the Wannier-Mott model (on r²SCAN's masses and permittivity) run on In3LuO8Sr2 (space group No. 31) (remark: by the Wannier-Mott model) finished: theoretical exciton binding energy included in the optical gap = 0.23 eV
the Wannier-Mott model (on r²SCAN's masses and permittivity) run on Ba2O6TeZn (space group No. 225) (remark: by the Wannier-Mott model) finished: theoretical exciton binding energy included in the optical gap = 0.15 eV
the Wannier-Mott model (on r²SCAN's masses and permittivity) run on CuLiO2 (space group No. 14) (remark: by the Wannier-Mott model) finished: theoretical exciton binding energy included in the optical gap = 0.09 eV
the Wannier-Mott model (on r²SCAN's masses and permittivity) run on orthorhombic perovskite strontium tin oxide (space group No. 62) (remark: by the Wannier-Mott model) finished: theoretical exciton binding energy included in the optical gap = 0.27 eV